{"compound": "anatase titania", "space_group": "I41/amd", "system": "N-N pair (NO–NO), charge +1, spin 1/2, about Cs symmetry, nucleus: Ti with 4 O at 1.84 to 1.93 Å and 2 N at 1.90 to 2.23 Å, 2.23 Å from the atom with the most spin", "method": "r²SCAN on HSE06 geometries", "remark": "hardly checked against measurements for such a metal; this charge is never the stable one; much of the isotropic part may be the PAW potential's error; the orbital term is left out, and may be large; in a test radical the isotropic part was over 25% off the all-electron value", "A_iso(⁴⁷Ti) [MHz]": 2.86}
{"compound": "antiferrodistortive strontium titanium oxide", "system": "vacancy-Mg pair (VO–MgTi), charge +1, spin 1/2, on the O site with 4 Sr and 2 Ti at a mean 2.49 Å, about C1 symmetry, nucleus: Ti with 5 O at 1.76 to 1.95 Å, 1.94 Å from the atom with the most spin", "method": "HSE06", "remark": "this charge is never the stable one; some of the distortion may be the host's own", "A_iso(⁴⁷Ti) [MHz]": 5.65, "dipolar hyperfine constant T for ⁴⁷Ti (A∥ = a_iso + 2T) [MHz]": -0.12, "⁴⁷Ti quadrupolar coupling constant [MHz]": 45.2, "EFG asymmetry parameter η": 0.10, "spin-up minus spin-down electron count in the atom's Voronoi cell [electrons]": -0.040, "atomic s spin population ρs (PAW sphere) [electrons]": -0.002}